Formula & System & Method & Remark & σ$_{MT}$(E = 100 eV) [Å²] & σ$_{MT}$(E = 300 eV) [Å²] & σ$_{MT}$(E = 1000 eV) [Å²] & σ$_{MT}$(E = 3000 eV) [Å²] \\
\hline
pair of neutral Te and I atoms in vacuum & lowest electronic state obtained, classical binary collision, repulsive part of the potential only, energy in the centre-of-mass frame & scalar-relativistic r²SCAN & not checked against measurements & 6.14 & 3.86 & 2.16 & 1.15 \\
pair of neutral Ar and Cr atoms in vacuum & lowest electronic state obtained, classical binary collision, repulsive part of the potential only, energy in the centre-of-mass frame & scalar-relativistic CCSD(T) & not checked against measurements; less sure, as one determinant describes the pair poorly & 3.31 & 1.89 & 0.944 & 0.436 \\
pair of neutral Rb and Os atoms in vacuum & lowest electronic state obtained, classical binary collision, repulsive part of the potential only, energy in the centre-of-mass frame & scalar-relativistic CCSD(T) & not checked against measurements; less sure, as one determinant describes the pair poorly & 5.01 & 3.27 & 1.86 & 1.03 \\
an isolated pair of neutral N and P atoms & lowest electronic state found, classical scattering by the repulsive part of the potential, by centre-of-mass energy & scalar-relativistic Hartree-Fock & not checked against measurements & 2.05 & 1.05 & 0.430 & 0.166 \\
pair of neutral Al and Rh atoms in vacuum & lowest electronic state obtained, classical binary collision, repulsive part of the potential only, energy in the centre-of-mass frame & scalar-relativistic PBE0 & not checked against measurements & 3.56 & 2.18 & 1.09 & 0.521 \\
pair of neutral Na and Ni atoms in vacuum & lowest electronic state obtained, classical binary collision, repulsive part of the potential only, energy in the centre-of-mass frame & scalar-relativistic ωB97M-V & not checked against measurements & 2.67 & 1.55 & 0.729 & 0.337 \\
pair of neutral Mg and Y atoms in vacuum & lowest electronic state obtained, classical binary collision, repulsive part of the potential only, energy in the centre-of-mass frame & scalar-relativistic CCSD(T) & not checked against measurements; less sure, as one determinant describes the pair poorly & 3.80 & 2.04 & 0.989 & 0.456 \\
an isolated pair of neutral Rb and Cs atoms & lowest electronic state found, classical scattering by the repulsive part of the potential, by centre-of-mass energy & scalar-relativistic CCSD(T) & not checked against measurements & 6.31 & 3.67 & 1.91 & 0.999 \\